- cation-codoped polar orthorhombic ZrO2 containing Sr (6.25% of cation sites) and Mo (6.25% of cation sites), fully relaxed Zr28Sr2Mo2O64 supercell, one special quasi-random structure: r2SCAN+rVV10 effective coordination number of Sr 6.9, mean bond length around Sr 2.398 angstrom, effective coordination number of Zr 6.5, mean bond length around Zr 2.142 angstrom, effective coordination number of Mo 5.6, mean bond length around Mo 1.938 angstrom
- am-InGaZnO4, O atom (neighbours Ga at 1.84 Å (which has 3 O), Zn at 1.95 Å (5 O), Zn at 1.98 Å (5 O); 2.53 Å from the defect) at an O vacancy (charge 0; the missing O was bonded to 1 In, 1 Ga and 2 Zn; nearest metals Ga at 1.5 Å, Zn at 1.7 Å, In at 2.3 Å, Zn at 2.6 Å and Zn at 3.3 Å), broadening of 1 eV, energy axis shifted so the ZnO peak matches experiment: r2SCAN with half a core hole (remark: not checked against measurements; a learned potential made the glass) O K-edge absorption cross section at the 1st of 4 peaks 0.85 Mb, O K-edge XAS peak cross-section (peak 2 of 4) 0.94 Mb, O K-edge XANES peak cross-section (peak 3 of 4) 0.88 Mb, O K-edge XAS peak cross-section (peak 4 of 4) 0.48 Mb
- isolated Cl adatom on Cu(111): RPBE (remark: not checked against measurements) adsorption energy relative to the free atom (negative = bound) -2.875 eV
- gaseous OsCl3, name: osmium trichloride: ωB97X-D3(BJ) zero-point energy 0.094 eV